According to PBE, ferrous carbonate [#167] (at a pressure of 5 GPa) has a net spin moment of 0.80 Bohr magnetons per atom.
According to PBEsol, In₂ScGa₂AlN₆ [#8] (-0.5% axial strain in the [001] direction) has a calculated minimum vertical band gap of 1.472 eV.
At the PET-OMat-S (machine-learned potential) level, SnSi₆C₇ [#160] shows a volume of 11.3 A^3/atom.
According to MACE-MPA-0 (machine-learned potential), In₂Ga₃P₂As₃ [#8] (+1% equibiaxial strain in (010)) has an E(ε) − E(0) of 1.915 meV/atom and a mean biaxial stress (tension positive) of 1.226 GPa.